Simulation summary

LDA on r²SCAN+rVV10 geometries gives a free-standing (011) film of 8 cation layers cut from monoclinic (P21/c) ZrO2 (at -3% biaxial strain, bare) (remark: not checked against measurements) a surface energy (mean of both faces, relative to the equally strained crystal) of 1.7 J/m2, an energy relative to the bulk monoclinic (P21/c) phase without strain of 507.5 meV per cation, an energy of the equally strained crystal that it was cut from relative to the bulk monoclinic (P21/c) phase without strain of 24.6 meV per cation and a magnitude of the difference between its faces' vacuum levels of 0.00 eV.
HSE06-D3(BJ)//r²SCAN+rVV10 gives the reaction Ru(tmm)(CO)3 → Ru(tmm)(CO)2* + CO (Ru(tmm)(CO)3 = tricarbonyl(trimethylenemethane)ruthenium) at a full inhibitor layer of butylphosphonic acid (bound by BuPO3H2 + OH* → PC4H10O3* + H2O; 5.6 per nm²), less one molecule per cell, on Cu2O(100) with 5.6 bridging OH per nm² (a model of copper's native oxide) (1.43 nm² cell) (remark: not checked against measurements; a structure isn't fully relaxed; a surface atom is drawn up, over an unknown barrier; from a constrained structure, not a true saddle; the reference layer relaxed to a lower form) a transition-state energy (relative to the separated reactants) of 3.64 eV, an activation barrier (from the adsorbed state) of 4.24 eV and a shift of the transition-state energy by the inhibitor (inhibited less uninhibited surface, each at its best site) of 2.61 eV.
HSE06-D3(BJ)//r²SCAN+rVV10 with a CCSD(T) cluster correction gives the reaction Al(CH3)3(g) + H* → Al(CH3)2* + CH4(g) (exchange with a surface group; the two bonds swap partners) at a surface C atom on H-terminated 4H-SiC(000-1) (simulation box cross-sectional area: 0.98 nm2) (remark: not checked against measurements) an activation barrier (from the adsorbed state) of 1.53 eV, a transition-state energy (relative to the separated reactants) of 0.99 eV, a reverse barrier (from the adsorbed products) of 2.01 eV and an overall barrier (largest rise from any state to a later one, desorption included) of 1.53 eV.
transition-state theory on optB88-vdW//r²SCAN+rVV10 gives H2O adsorbed on a full inhibitor layer of hexamethyldisilazane (bound by SiMe3(NHSiMe3) → Si2C6H18N* + ½ H2; 2.0 per nm²) on W (110), bare (surface cell area 1.48 nm², p = 10 Pa) (remark: r2SCAN+rVV10 missed its lab check on layers' densities and losses; includes a rearrangement of the surface; some of the layer's molecules broke further as it was packed) a log10 of the equilibrium fractional coverage by the intact molecule, ignoring reactions (250 °C) of -6.7.
HSE06 on r²SCAN geometries predicts that an O atom (bonded to 1 In and 2 Ga; 3.42 Å from the defect) at an O vacancy (charge 0; the missing O was bonded to 1 In and 2 Zn; nearest metals Zn at 1.4 Å, In at 1.7 Å, Zn at 1.8 Å, In at 3.2 Å and Zn at 3.5 Å) in amorphous InGaZnO4 (cooled at 270 K/ps) (remark: such values missed their lab check; a learned potential made the glass; the structure isn't a minimum in HSE06) has a quadrupole coupling C_Q of ¹⁷O of 4.62 MHz.
r2SCAN gives an H atom (neighbours In at 1.86 Å (which has 5 O), In at 1.94 Å (5 O); nearest O at 2.63 and 2.73 Å) at interstitial H (charge -1; as H on metal; nearest metals In at 1.9 Å, In at 1.9 Å, In at 3.1 Å, Zn at 3.1 Å and Zn at 3.2 Å) in amorphous ternary oxide containing indium and zinc in a mole ratio of 1 to 2 (remark: such values missed their lab check, which had only other elements; a learned potential made the glass; usually not the lowest form at this charge) a quadrupole coupling C_Q of ²H of 0.070 MHz and a field-gradient asymmetry η of 0.08.
rev-vdW-DF2 gives CCCHCHC(C)CC adsorbed on the Ru(10-15) surface a shortest bond from adsorbate C to surface Ru of 2.00 Å and a longest C-C bond length within the adsorbate of 1.46 Å.
transition-state theory on optB88-vdW//r²SCAN+rVV10 gives the reaction SiMe3(NMe2) → C5H14NSi* + H* (by C-H scission; SiMe3(NMe2) = (dimethylamino)trimethylsilane) on Cu (110), bare (surface cell area 1.08 nm², p = 10 Pa) (remark: r2SCAN+rVV10 missed its lab check on sticking probabilities) a Arrhenius activation energy of the reaction from the adsorbed state (250 °C) of 1.02 eV, a log10 of the rate constant of the reaction from the adsorbed state in s⁻¹ (250 °C) of 2.2, a log10 of the reverse rate constant in s⁻¹ (250 °C) of 4.2 and a log10 of the reaction probability per collision (250 °C) of -6.6.
transition-state theory on ωB97M-V//r²SCAN+rVV10 with a CCSD(T) cluster correction predicts that the reaction O-H* + (O)2GaMe* → (O)3Ga* + CH4 (later ligand exchange; following O-H* + GaMe3 → O-GaMe2* + CH4 and then O-H* + O-GaMe2* → (O)2GaMe* + CH4; the grafted Ga is bonded to two O of the surface) on OH-terminated amorphous SiO2 (4.1 OH/nm²) (slab model with a 1.45 nm² lateral cell) (remark: r2SCAN+rVV10 missed its lab check on barriers; may be largely strain; one patch of a glass that a learned potential made) has a log10 of the rate constant of crossing the barrier in s⁻¹ (100 °C) of -19.8, a log10 of the rate constant of crossing the barrier in s⁻¹ (200 °C) of -13.1, a log10 of the rate constant of crossing the barrier in s⁻¹ (300 °C) of -8.7 and a log10 of the rate constant of crossing the barrier in s⁻¹ (400 °C) of -5.6.
transition-state theory on PBEsol gives a single Co adatom on Mo(110) with Co in a quarter of its top layer (remark: not checked against measurements; the added element's arrangement is assumed; the prefactor is assumed, and may be tenfold off) a rate per path of exchange with a surface atom (25 °C) of 15000 s⁻¹, a rate per path of exchange with a surface atom (100 °C) of 700000 s⁻¹, a rate per path of exchange with a surface atom (250 °C) of 5.8e+07 s⁻¹ and a rate per path of exchange with a surface atom (400 °C) of 6.7e+08 s⁻¹.
transition-state theory with Eckart tunneling on ωB97M-V//ωB97X-D3(BJ) gives the gas-phase reaction RuO4 + Si(OH)(OSiH3)3 → RuO3(OSi(OSiH3)3)(OH) (second reactant: a molecular model of a lone silanol; surface modeled: silica) (remark: not checked against measurements) a log10 of the rate constant in cm³ molecule⁻¹ s⁻¹ (100 °C, high-pressure limit) of -31.4, a log10 of the rate constant in cm³ molecule⁻¹ s⁻¹ (200 °C, high-pressure limit) of -28.0, a log10 of the rate constant in cm³ molecule⁻¹ s⁻¹ (300 °C, high-pressure limit) of -25.8 and a log10 of the rate constant in cm³ molecule⁻¹ s⁻¹ (400 °C, high-pressure limit) of -24.3.
LAK + Boltzmann transport gives CsCl-type RuAl(110) with one surface Al vacancy per cell (101 Å² surface supercell) (remark: the same calculation in r2SCAN missed its lab check on pure metals) a diffuseness 1 - p of electron scattering (share of drift momentum lost, 0 if specular) of 0.785, an added resistivity times thickness per surface of a thick film (averaged over current directions) of 8.60 μΩ cm nm, an added resistivity times thickness per surface of a thick film (current along [001]) of 4.32 μΩ cm nm, an added resistivity times thickness per surface of a thick film (current along [1-10]) of 12.87 μΩ cm nm, a diffuse-scattering cross-section per defect of 37.9 Å² and a rise in resistivity times thickness over the clean surface's, scaled to one defect per nm² of 4.16 μΩ cm nm.
PBEsol predicts that interstitial Li in θ-Al2O3 (space group C2/m) (in the lowest form on its migration path) (remark: not checked against measurements) has a lowest principal value of the elastic dipole (positive if it expands the crystal) (charge +1, Fermi level at the valence band top) of 0.4 eV, a middle principal value of the elastic dipole (positive if it expands the crystal) (charge +1, Fermi level at the valence band top) of 6.7 eV and a highest principal value of the elastic dipole (positive if it expands the crystal) (charge +1, Fermi level at the valence band top) of 12.8 eV.
r²SCAN-D4//ωB97X-D3(BJ) predicts that the gas-phase reaction Al(CH3)3 + SiH3NHSiH3 → Al(N(SiH3)2)(CH3)2 + CH4 (second reactant: a molecular model of an imide bridge; surface modeled: silicon nitride) (remark: not checked against measurements) has an activation enthalpy at 298 K (from separated reactants, singlet path) of -9.5 kJ/mol.
ωB97M-V/SMD//B3LYP-D4 with no outer waters gives the [TiCl(H2O)5]3+ cation in aqueous media (singlet octahedral complex) a Wiberg bond order from Ti to Cl of 1.22, a lowest Wiberg bond order from Ti to water of 0.44 and a highest Wiberg bond order from Ti to water of 0.56.
a collision-limit estimate on ωB97M-V//PBE0-D3(BJ) predicts that the gas-phase reaction Sr(EtCp)2 → Sr(EtCp) + EtCp (remark: not checked against measurements) has a log10 of an upper bound on the high-pressure rate constant in s⁻¹ (200 °C) of -21.8, a log10 of an upper bound on the high-pressure rate constant in s⁻¹ (300 °C) of -14.5 and a log10 of an upper bound on the high-pressure rate constant in s⁻¹ (400 °C) of -9.3.
B2GP-PLYP-D3(BJ)//ωB97X-D3(BJ) predicts that the gas-phase dissociation MoO2Cl(OMe) → MoO2Cl + OCH3 (remark: not checked against measurements) has a bond dissociation energy at 0 K of 4.35 eV.
ωB97X-D3(BJ) gives the gas-phase reaction MoF6 + cyclo[CH2SiH2CH2SiH2] → Mo(CH2SiH2CH2SiH2F)F5 (second reactant: a molecular model of a carbosilane ring of two Si; surface modeled: a low-k organosilicate) a Mo-F distance (reacting bond in the first reactant) of 1.82 Å, a Mo-F Mayer bond order (reacting bond in the first reactant) of 0.97, a Hirshfeld charge on the Mo in the first reactant of 1.15 e, a Si-C distance (reacting bond in the second reactant) of 1.89 Å, a Si-C Mayer bond order (reacting bond in the second reactant) of 1.03 and a Hirshfeld charge on the Si at the reaction site in the second reactant of 0.34 e.
r2SCAN gives an O atom (bonded to 2 In, 1 Ga and 1 Zn; to 2 In and 1 Ga without the defect; 3.72 Å from the defect) at interstitial H (charge +1; as a hydroxyl; nearest metals Zn at 2.3 Å, Zn at 2.3 Å, Zn at 2.5 Å, In at 2.6 Å and In at 2.7 Å) in a-InGaZnO (In:Ga:Zn = 3:1:2) (remark: such values missed their lab check; a learned potential made the glass) a quadrupole coupling C_Q of ¹⁷O of 3.56 MHz and a field-gradient asymmetry η of 0.60.
r²SCAN on HSE06 geometries predicts that C on O's site next to C on O's site in monoclinic HfO2 (space group P21/c) (charge -1, spin 1/2, on the O site with 4 Hf at a mean 2.20 Å and the O site with 3 Hf at a mean 2.08 Å, about C1 symmetry, nucleus: Hf with 5 O at 2.03 to 2.46 Å and 2 C at 2.12 to 2.17 Å, 2.17 Å from the atom with the most spin) (remark: hardly checked against measurements for such a metal; the orbital term is left out, and may be large; the isotropic part lacks core polarization) has an isotropic ¹⁷⁷Hf hyperfine coupling a of -16.3 MHz and an axial ¹⁷⁷Hf hyperfine coupling b (A∥ = a + 2b) of -0.46 MHz.
ωB97X-D3(BJ) predicts that gaseous Rh(allyl)(CO)3⁻ (doublet, rearranged, anion of: (allyl)tricarbonylrhodium) has a Hirshfeld charge on the Rh atom of 0.14 e and a Hirshfeld spin population on the Rh atom of 0.28.
rev-vdW-DF2 predicts that Rh(CH3C(O)CHC(CH2)O)(acac) adsorbed on Rh(211) (acac: acetylacetonate) has a shortest bond from adsorbate Rh to surface Rh of 2.57 Å, a shortest bond from adsorbate C to surface Rh of 2.11 Å, a shortest bond from adsorbate O to surface Rh of 2.00 Å, a longest C-C bond length within the adsorbate of 1.51 Å, a longest Rh-O bond length within the adsorbate of 2.22 Å and a longest C-O bond length within the adsorbate of 1.32 Å.
r2SCAN gives an O atom (bonded to 4 In; 2.67 Å from the defect) at interstitial H (charge +1; as a hydroxyl; nearest metals In at 2.5 Å, In at 2.6 Å, In at 2.8 Å, In at 2.9 Å and In at 2.9 Å) in amorphous In-Ga oxide (In:Ga = 3:1) (remark: such values missed their lab check; a learned potential made the glass) a quadrupole coupling C_Q of ¹⁷O of 3.50 MHz and a field-gradient asymmetry η of 0.05.
PBEsol predicts that random substitution of silicon by palladium in Pd2Si (space group P-62m) (defect-to-lattice-site ratio 12.2:100, corresponding to 37% of the silicon positions) (remark: the lattice partly rebuilt itself on relaxing; a cell changed shape, which a film might not allow) has a density of 10.4 g/cm³ and a volume change from the perfect crystal with as many sites (uncertain by 0.5 points or more) of 3.4 %.